First-principles data

compound & system & method & remark & min E$_{seg}$ vs. substitutional solute in bulk MoSi$_2$ (E$_{seg}$ < 0: segregation favored) [eV] \\
\hline
Al replacing Si at the (103)[010] STGB in C11b MoSi$_2$ & one solute atom per 0.99 nm² & GGA-PBEsol & not checked against measurements & -0.40 \\